Computed values

Calculations on a (0 1 0) slab of Rb2ZrCl4Br2 (C2/m, #12) (10.9 Å film) with DFT-LDA yield a conduction band minimum below the vacuum level of 3.97 eV.
With PET-OMAD-S (machine-learned potential), we obtain for a (0 1 0) slab of Ga3AlSeTe5 (Cm, #8) (8.3 Å film) a γ_surf of 0.29 J m-2.
With AM05, we obtain for HfZr3S6 (C2/m) a density of electronic states g(E) within roughly 0.4 eV on either side of the Fermi level of 0.401 states/eV per atom.
With BEEF-vdW, we obtain for a (1 0 0) slab of NaMg2InSe4 (I-42m, #121) (12.5 Å film) a conduction band minimum below the vacuum level of 4.51 eV.
With r²SCAN+rVV10, we obtain for InGa2Al5P8 (Pm, #6) a computed largest eigenvalue gap in the neighborhood of the Fermi level of 1.817 eV and a computed energy of the lowest unoccupied state relative to the highest occupied state of 1.817 eV.
Calculations on InGa6PN3Sb3 (Cm, #8) with hybrid DFT (HSE06) yield a computed E_gap of 0.00 eV.
Calculations on Zr4CoAg (P4/mcc, #124) with MACE-MPA-0 (machine-learned potential) yield an E_form of -0.15 eV atom⁻¹.
Calculations on Ti2CoIn (P-1, #2) with r²SCAN+rVV10 yield a density of electronic states g(E) within roughly 0.4 eV on either side of the Fermi level of 0.799 states/eV per atom.
Calculations on MgIr3 (I4/mmm) with hybrid DFT (HSE06) yield a density of electronic states g(E) within roughly 0.4 eV on either side of the Fermi level of 0.504 states/eV per atom.
With DFT-LDA, we obtain for YNi3Al2 (Cmmm, #65) a density of electronic states g(E) within roughly 0.4 eV on either side of the Fermi level of 0.723 states/eV per atom.
With DFT-LDA, we obtain for a (0 1 0) slab of Cs2Al2P2S (C2/m, #12) (4.0 Å film) (remark: doubtful: it includes the strain energy of another functional's geometry) a γ_surf of 0.52 J m-2.
With hybrid DFT (HSE06), we obtain for the Va_Ta× defect in CaTaGe (P4/nmm, #129) (24-atom cell) a density of electronic states g(E) within roughly 0.4 eV on either side of the Fermi level of 0.497 states/eV per atom.
Calculations on an atomically thin sheet of Sb2Te3 (P-3m1, #164) (2 layers) with rVV10 yield a computed E_gap of 0.43 eV. Experiment gives bulk Sb2Te3 (rhombohedral, R-3m) a band gap of 0.3 eV.
Calculations on Al substituting for Zn in Mg2SnZnO4 (Pmm2) (1 in 4) with mBEEF (remark: doubtful) yield a total magnetic moment per cell of 0.250 μ_B and a max. atomic spin moment ms of 0.023 μ_B.
With MACE-MPA-0 (machine-learned potential), we obtain for PtNi6Zn2 (C2/m) a Hill shear modulus of 67.32 GPa, a Young's modulus (Voigt–Reuss–Hill average) of 179.2 GPa, a VRH Poisson's ratio of 0.331, a longitudinal wave speed cL in a polycrystal of 5.061 km/s, a polycrystalline transverse sound velocity of 2.544 km/s and a θD from elastic constants of 370.7 K.
Calculations on a slab cut parallel to the (100) plane of Ti7Nb3 (about 13 Å thick (on the ordered crystal's own axes), with Zr for the outermost Ti) with DFT (r2SCAN) yield a workfunction of 3.42 eV.
With DFT (r2SCAN), we obtain for Ti3Te5 (P-1, #2) a length of lattice vector a of 6.739 angstrom, a cell parameter along the b axis of 7.543 angstrom and a unit-cell parameter c of 9.316 angstrom.
With DFT (r2SCAN), we obtain for a (0 1 0) slab of In4GaAs4Sb (Cm, #8) (4.3 Å film) a γ_surf of 0.43 J m-2.
With hybrid DFT (HSE06), we obtain for a (0 1 0) slab of GaAl2AsSb2 (Cm, #8) (4.2 Å film) an ionization potential of 5.59 eV.
With r²SCAN+SOC, we obtain for the Cu_Mg× defect in Mg3Y3IrAgCu (P3, #143) (27-atom cell, from the pure elements) (remark: doubtful: it includes the strain energy of another functional's geometry) an energy of formation of 0.41 eV.
Calculations on the Cl_Li× defect in LiOsCl6 (C2/m, #12) (32-atom cell) with vdW-DF2 yield a total magnetic moment per cell of 0.002 μ_B and a max. atomic spin moment ms of 1.827 μ_B.
Calculations on a (1 0 0) slab of LiFeN (Pmn21, #31) (4.3 Å film) with DFT (PBEsol) (remark: doubtful) yield an ionization potential of 3.47 eV.
With DFT (PBEsol), we obtain for a neutral Ca vacancy in Ca3SbBr3 (Pm-3m) (28-atom cell, from the pure elements) (remark: doubtful) an energy of formation of 4.58 eV.
Calculations on Ni6CuGe (P-6m2) with DFT-LDA yield a density of electronic states g(E) within roughly 0.4 eV on either side of the Fermi level of 1.310 states/eV per atom, a spin polarisation near the Fermi level of -24.63 % and a max. atomic spin moment ms of 0.265 μ_B.